Computed values

1. (100)-oriented Fe3Co2Pd surface (Cmmm, No. 65), film 4.0 angstroms in thickness: EAM (force field) E_surf 1.7 J/m^2
2. β-GaAlO3 (C2/m), Pb substituting for Ga, 25% Pb: DFT-PBE (remark: doubtful: the moment doesn't fit the electron count, so bands are partly filled on this k-mesh) net spin magnetisation per cell 0.723 μ_B, maximum local spin moment 0.164 μ_B
3. 2H-SiC (P63mc), N substituting for C, 1 in 24: DFT-HSE06 calculated largest energy gap near the Fermi level 3.131 eV, calculated ε(lowest unoccupied) − ε(highest occupied) 0.000 eV [measured: undoped SiC (2H, P63mc): band gap 3.3 eV (298 K, indirect, approximate)]
4. ordered Ta0.5Nb0.5Cr2 (F-43m, No. 216), Mn replacing Ta (MnTa), 1 out of 4: DFT-PBEsol DOS within ~0.4 eV of EF 0.982 states/eV per atom, spin polarization ratio near the Fermi energy 5.25 %, net spin magnetisation per cell 4.179 μ_B, maximum local spin moment 2.995 μ_B
5. Zn2Sn3O8 (P6_3mc, No. 186), neutral Zn monovacancy (VZn) (4-fold site), cell size N_atoms = 26: PW91 net spin magnetisation per cell 1.998 μ_B, maximum local spin moment 0.264 μ_B
6. (11-20)-oriented 3R-LaCuO2 surface, film 9.5 angstroms in thickness: DFT-PBEsol ionisation energy 3.5 eV
7. FeB-type TiSi (Pnma), Nb substituting for Ti, 12.5% Nb: DFT-PBE cell length a 6.530 angstrom, b-axis length 3.658 angstrom, c-axis length 5.020 angstrom, mean distance between the dopant and its 7 nearest neighbours 2.650 angstrom, ΔV_atom/V_atom 0.452 %
8. antiperovskite Sr3PbO (Pm-3m, No. 221): WC bulk modulus 48 GPa